First-principles data

At the r²SCAN level, Na2RhCuH6 (sodium rhodium copper hydride) [P-3m1] shows a shortest Rh–H distance of 1.68 Å, a shortest Cu–H distance of 1.91 Å and a shortest Na–H distance of 2.55 Å. At the r2SCAN+U level, Sr7CaMn2Fe6O24 [Amm2] shows a shortest Fe–O distance of 1.90 Å, a shortest Mn–O distance of 1.91 Å, a shortest Ca–O distance of 2.48 Å and a shortest Sr–O distance of 2.58 Å. According to r²SCAN, MgRhGa intermetallic [I4mm] has a shortest Rh–Ga distance of 2.55 Å and a shortest Mg–Rh distance of 2.75 Å. At the r²SCAN level, Ta2Mn21C6 (tantalum manganese carbide) [Fmm2] shows a shortest Mn–C distance of 2.01 Å, a Mn–Mn nearest-neighbor distance of 2.34 Å and a shortest Ta–Mn distance of 2.53 Å. According to r²SCAN, CuInHfSe3 (copper indium hafnium selenide) [Cmcm] has a shortest Cu–Se distance of 2.40 Å, a shortest Hf–Se distance of 2.70 Å and a shortest In–Se distance of 3.23 Å. According to r²SCAN, Sr2Cu3AlGe4 (strontium copper aluminum germanide) [P-4m2] has a shortest Cu–Ge distance of 2.49 Å, a shortest Al–Ge distance of 2.57 Å and a shortest Sr–Cu distance of 3.21 Å. According to r²SCAN, GdNi2Ir3 [P6/mmm] has a shortest Ni–Ir distance of 2.51 Å and a shortest Gd–Ni distance of 3.00 Å. At the r2SCAN+U level, Ba2CuPtO6 [P-3m1] shows a shortest Cu–O distance of 1.99 Å, a shortest Pt–O distance of 1.99 Å and a shortest Ba–O distance of 2.86 Å. According to r²SCAN, Tm6BiO12 (thulium bismuth oxide) [R-3] has a shortest Bi–O distance of 2.10 Å and a shortest Tm–O distance of 2.18 Å. According to r2SCAN+rVV10, CsK2AgO (cesium potassium silver oxide) [P4/mmm] has a shortest K–O distance of 2.64 Å, a shortest Cs–O distance of 2.90 Å and a shortest Cs–Ag distance of 3.73 Å. According to r²SCAN, LaMn2C2 [I4/mmm] has a shortest Mn–C distance of 1.99 Å and a shortest La–C distance of 2.98 Å. At the r²SCAN level, Ni4BP [C2/c] shows a shortest Ni–B distance of 2.08 Å and a shortest Ni–P distance of 2.23 Å. At the r2SCAN+rVV10 level, La4P2SeCl [P2/m] shows a shortest La–P distance of 2.90 Å, a shortest La–Se distance of 3.09 Å and a shortest La–Cl distance of 3.13 Å. According to r²SCAN, NiRhPt intermetallic [Cm] has a shortest Ni–Pt distance of 2.63 Å, a shortest Ni–Rh distance of 2.64 Å and a shortest Rh–Pt distance of 2.65 Å. At the r²SCAN level, CuHPO3·2H2O [P2_12_12_1] shows a shortest H–O distance of 0.97 Å, a shortest H–P distance of 1.39 Å, a shortest P–O distance of 1.53 Å and a shortest Cu–O distance of 1.94 Å. According to r²SCAN, Sc4Ru2CuIn intermetallic [R-3m] has a shortest Sc–Cu distance of 2.71 Å, a shortest Sc–Ru distance of 2.76 Å and a shortest Sc–In distance of 2.90 Å. According to r²SCAN, Mg4GaSn3 intermetallic [P4/mmm] has a shortest Mg–Ga distance of 2.92 Å and a shortest Mg–Sn distance of 3.17 Å. According to r²SCAN, KBOF2 [P2_1/c] has a shortest B–O distance of 1.42 Å, a shortest B–F distance of 1.45 Å, a shortest K–F distance of 2.65 Å and a shortest K–O distance of 2.65 Å. According to r²SCAN, Ca3AgIn3Si2 (calcium silver indium silicide) [P-62m] has a shortest In–Si distance of 2.78 Å, a shortest Ag–In distance of 2.92 Å and a shortest Ca–Ag distance of 3.09 Å. At the r²SCAN level, Zr6PtSi2 (zirconium platinum silicide) [P-62m] shows a shortest Zr–Pt distance of 2.70 Å and a shortest Zr–Si distance of 2.83 Å. According to r²SCAN, Hf2AlSn intermetallic [P2_1/m] has a shortest Al–Sn distance of 2.69 Å and a shortest Hf–Al distance of 2.77 Å. At the r2SCAN+rVV10 level, C2H5F6N2Sb [P2_1/c] shows a shortest N–H distance of 1.02 Å, a shortest C–H distance of 1.09 Å, a shortest C–N distance of 1.15 Å and a shortest Sb–F distance of 1.89 Å. At the r²SCAN level, NaMn2Se3 (sodium manganese selenide) [P-3m1] shows a shortest Mn–Se distance of 2.57 Å and a shortest Na–Se distance of 2.97 Å. According to r²SCAN, ScPdGa [P-62m] has a shortest Pd–Ga distance of 2.61 Å and a shortest Sc–Pd distance of 2.80 Å.